Crystal & Space group & Method & Result \\
\hline
ZnCo2Zr & No. 225 & r2SCAN & bulk modulus 131 GPa \\
Na3K2B3 & No. 139 & r2SCAN & magnetic moment 0.0 μB/atom \\